Computed values

When gaseous V(NMe2)3 (name: tris(dimethylamido)vanadium) is calculated with ωB97X-D3(BJ), the distance from central V to ligand N is 1.867 Å, the N-V-N bond angle (min.) is 115 deg and the θ_max(N–V–N) is 118 deg.
We ran r2SCAN+rVV10//rev-vdW-DF2 on solid Hf(C4H9Se)2(C5H5)2 (C4H9Se has SMILES CC(C)(C)[Se-]) (molecular crystal, space group P41212, 4 formula units per primitive cell, hypothetical packing copied from the Zr analogue) (remark: the same calculation in rev-vdW-DF2 missed its lab check on differences between like compounds; melting and decomposition are ignored) and found that its decadic logarithm of the saturation pressure p_sat in Pa at 25 °C is -6.7, its decadic logarithm of the saturation pressure p_sat in Pa at 150 °C is 0.4, its decadic logarithm of the saturation pressure p_sat in Pa at 200 °C is 2.2, its decadic logarithm of the saturation pressure p_sat in Pa at 250 °C is 3.6 and its temperature for a sublimation pressure of 1 Torr is 471 K.
We ran RPBE ΔSCF on r2SCAN+rVV10 geometries on a C atom (in C8H13Pt; bonded to 3 C and Pt) of the adsorbed product of the step Pt(MeCp)Me3 → Pt(MeCp)Me2* + Me* on Ru(0001) surface with a 1/4 ML p(2×2) oxygen adlayer in hcp hollow sites (surface coverage 0.99 nm⁻²) (remark: not checked against measurements; the product may have lower forms) and found that its core-level C 1s binding-energy shift (relative to C bonded to 3 C and Pt in gaseous Pt(MeCp)Me3, after adding the adsorbate-free surface's work function) is -0.63 eV.
When a perovskite SrTiO₃/CaTiO₃ (001) superlattice (1 and 1 cation planes in turn, stress-free, space group Pmc21, pseudocubic axes a ≤ b) is calculated with r2SCAN+rVV10 (remark: this method missed its lab check; the cell is polar, so this may be a frozen ferroelectric's response; omits the quantum motion that keeps real SrTiO3 non-polar), the soft-mode frequency along the a axis is 100 1/cm, the soft phonon frequency for polarization along b is 100 1/cm, the soft-mode frequency ωs in the c direction is 78 1/cm, the soft-mode dielectric strength normalised to the sum over all polar phonons (E ∥ a) is 0.35, the relative contribution of the soft mode to the lattice dielectric constant along b is 0.35 and the proportion of the ionic dielectric response along c arising from the soft phonon is 0.90.